DFT-r2SCAN predicts that brownmillerite barium indium oxide has an electron DOS mass of 0.28 m0, a hole density-of-states effective mass of 1.85 m0, a minimum interband spacing to the next-higher band over near-edge electron states of 2.38 eV, a smallest principal value of the conduction-band effective mass tensor of 0.26 m0, a heaviest principal electron mass of 0.31 m0 and an abs(E_c↑ − E_c↓) of 0.00 eV. r2SCAN+rVV10 predicts that Bi2Pr4Sn (I-42d) has an atomic volume of 32.5 Å³/atom. r2SCAN+U, with HSE06's ε∞ predicts that Mn2V3O8 (C2/m) has an ω_max(Γ) with LO–TO splitting of 817 cm-1 and a greatest of the three principal refractive indices of 2.48. r2SCAN+rVV10 gives Bi6In2Sr5 (Pbam) a ρ_calc of 6.92 g/cm³, a formation energy ΔE_cp relative to the most competing phases of -18 meV/atom, a cohesive energy of 3.18 eV per atom and a density of states at the Fermi level of 0.16 per eV per atom. r2SCAN, for the best-conducting or the mean polarisation gives GaPd2Te (Pmmn) (remark: above a zero of ε1 at 2.49 eV that is too damped to count) an energy of the lowest-lying plasmon mode for the most conducting or the mean polarization of 16.15 eV. DFT-HSE06 predicts that cadmium oxyorthosilicate (Cd3SiO5) (P4/nmm) has a computed bandgap energy of 2.52 eV. the Boltzmann equation for a metal (on r2SCAN's electron-phonon coupling, with PBEsol's spin-orbit correction) predicts that AuMg2 (I4/mcm) has a r2SCAN electron mean free path at room temperature, including any spin-orbit correction of 18.3 nm, a resistivity due to phonon scattering at room temperature, calculated with the r2SCAN functional and any correction for spin-orbit interaction of 7.43 uOhm cm, a r2SCAN resistivity of a square wire of width 8 nm at room temperature, including any spin-orbit correction of 23.0 uOhm cm, an electron momentum relaxation time at room temperature (Drude model) of 15.2 fs, a maximum-to-minimum directional resistivity ratio from r2SCAN with any spin-orbit coupling correction of 1.33 and a ρ_ph(300 K) along the best-conducting direction (r2SCAN, SOC-corrected where applicable) of 6.82 uOhm cm. r2SCAN+U+rVV10 predicts that zinc fluorotitanate (ZnTiF6) (R-3) has a ρ_calc of 3.87 g/cm³ and a formation energy ΔE_cp relative to the most competing phases of -46 meV/atom. DD-RSH-CAM with spin-orbit coupling gives Al2S2Se (I4_1md) a computed smallest vertical gap relative to the band gap E_g, both from DD-RSH-CAM of 0.10 eV. DFT-r2SCAN predicts that Hf2N4Sc3 (C2/m) has an atomic volume of 12.8 Å³/atom. DFT-HSE06 predicts that LiS3SbSr (P2_1/c) (temperature: 300) has a κ_L,c (300 K, BTE, HSE06) of 1.08 W/m·K. DFT-r2SCAN gives Pd3Sc2Y (P4/mmm) an atomic volume of 19.1 Å³/atom. r2SCAN+rVV10 gives In4Li3Y (R-3m) a bulk modulus of 43 GPa. DFT-r2SCAN predicts that GePY2 (Cmcm) has an atomic volume of 23.0 Å³/atom. DFT-HSE06 predicts that CuMgInTe3 (Cm) has a computed bandgap energy of 1.36 eV. DFT-r2SCAN predicts that Hf2Zn (I4/mmm) has a ρ_calc of 11.98 g/cm³, a formation energy ΔE_cp relative to the most competing phases of -14 meV/atom, a cohesive energy of 4.93 eV per atom and a density of states at the Fermi level of 0.67 per eV per atom. Eliashberg theory (on r2SCAN's linear response, with PBEsol's spin-orbit correction) gives C14 Be2W an intrinsic coherence length ξ_0 (r²SCAN, SOC-corrected where applicable) of 114 nm, a product λ⟨ω²⟩ of EPC constant and mean square phonon frequency of 1229.5 meV² and an ω_log (r2SCAN, with any SOC correction) of 36.7 meV. Boltzmann equation in the hybrid HSE06 predicts that KTmO2 (R-3m) has a coherence (tunnelling) conductivity normalised to total κ_L at room temperature (HSE06 + BTE) of 1.43 %, a ratio of maximum to minimum directional lattice thermal conductivity at room temperature from the Boltzmann transport equation with HSE06 of 3.11, a lattice thermal conductivity along the least conductive direction at room temperature (BTE, HSE06) of 4.13 W/m·K, a mean frequency-normalised phonon linewidth at room temperature from HSE06 Boltzmann transport of 1.91 % and an average lattice thermal conductivity at room temperature (HSE06) of 9.96 W/m·K. r2SCAN+rVV10 gives MgPRh (Pnma) an enthalpy of formation of -0.80 eV per atom. DFT-r2SCAN predicts that CaO4Rh2 (Pnma) has a r2SCAN-BTE κ_l ∥ a at room temperature of 7.41 W/m·K, a κ_ph(300 K) parallel to b from the Peierls–Boltzmann equation at the r²SCAN level of 25.12 W/m·K, a c-axis phonon thermal conductivity κ_ph at room temperature (Boltzmann transport equation, r²SCAN meta-GGA) of 10.77 W/m·K, a phonon mean free path at 50% cumulative lattice thermal conductivity at room temperature (BTE, r2SCAN) of 48.0 nm, a Tr(κ_L)/3 of the isotopically pure material at room temperature (BTE, r2SCAN functional) of 14.53 W/m·K and a relative weight of four-phonon processes in the scattering of heat-conducting phonons at room temperature (r2SCAN Boltzmann transport) of 18.8 %. PBEsol, with the gap widened to HSE06's predicts that S4Sn3Sr (Pm) has an electronic dielectric constant with a scissor shift to the HSE06 band gap of 10.9 and an ε_static (E_g widened to the HSE06 value) of 30.8. Meep, on r2SCAN with the gap of HSE06 gives Co(SCN)2 (C2/m) a WGP ER (λ = 248 nm) of 9.6 dB and a WGP transmission T (λ = 248 nm) of 70 %. DFT-r2SCAN predicts that the (010) surface of Mg3TeSe2 (Cc) has an ionization potential of 6.33 eV. r2SCAN+U gives CuCrSbO6 (P42nm) (remark: without scattering by spins) a κ_ph,a (300 K, r2SCAN+U BTE) of 13.61 W/m·K, a lattice thermal conductivity along the b axis at room temperature (BTE, r2SCAN+U) of 13.61 W/m·K, a c-axis lattice thermal conductivity at room temperature from the Boltzmann transport equation with r2SCAN+U of 15.37 W/m·K, a maximum directional κ_L at room temperature from the r2SCAN+U phonon Boltzmann transport equation of 15.37 W/m·K and an average κ_L at room temperature without isotope scattering (r2SCAN+U, phonon BTE) of 14.29 W/m·K.